{"formula": "unsupported (001) nanosheet comprising 6 cationic layers of t-HfO₂ (P42/nmc)", "case": "orientation given for a 3.6 × 3.6 × 5.2 Å bulk cell, each surface carrying 2 adsorbed NH₃ per 25 Å²", "xc": "LDA on r2SCAN+rVV10 geometries", "remark": "not checked against measurements; it may have no barrier to the lower form; sensitive to the arrangement of H; only metastable", "abs. face-to-face vacuum-level offset [eV]": 0.01}
{"formula": "free-standing ZrO₂ slab (parent phase: monoclinic P21/c, orientation: (010), cation layers: 6)", "case": "with 1 adsorbed NH₃ per face in a 27 Å² surface unit cell", "xc": "PBEsol on r2SCAN+rVV10 geometries", "remark": "not checked against measurements; sensitive to the arrangement of H", "abs. face-to-face vacuum-level offset [eV]": 0.00}
{"formula": "free-standing Hf₀.₅Zr₀.₅O₂ slab (parent phase: monoclinic P21/c, orientation: (010), cation layers: 6)", "case": "ordering: alternating Hf/Zr planes, surface substitution: O → NH, 2 per face per cell, cell area: 27 Å²", "xc": "PBEsol on r2SCAN+rVV10 geometries", "remark": "not checked against measurements; sensitive to the arrangement of H", "abs. face-to-face vacuum-level offset [eV]": 0.02}